Simulation summary

When TaSe2 (α) is measured, the density is 8.6 g/cm³. orthorhombic TaSe2 in Fmm2 was studied in r2SCAN+D3(BJ), where its lattice constant a equals 3.457 Å, its lattice constant b equals 13.03 Å, its lattice constant c equals 5.955 Å, its density equals 8.389 g/cm³, its mean distance to the nearest neighbour equals 2.589 Å and its shortest distance from Se to its first shell of neighbours equals 2.589 Å.

rhombohedral InBAs2 in R3m was studied in r2SCAN, where its lattice constant a equals 3.841 Å, its lattice constant c equals 38.98 Å, its density equals 5.511 g/cm³ and its mean distance to the nearest neighbour equals 2.264 Å.

SrCo2NiF8 in P2/m was studied in PBEsol (remark: not the ground state), where its lattice constant a equals 4.829 Å, its lattice constant b equals 6.574 Å, its lattice constant c equals 4.877 Å, its density equals 4.465 g/cm³, its mean distance to the nearest neighbour equals 2.043 Å and its β of the conventional cell equals 91.81 °.

tetragonal PtAg3 in I4/mmm was studied in r2SCAN, where its lattice constant a equals 4.088 Å, its lattice constant c equals 7.966 Å, its density equals 12.94 g/cm³, its mean distance to the nearest neighbour equals 2.854 Å and its shortest distance from Pt to another atom equals 2.854 Å.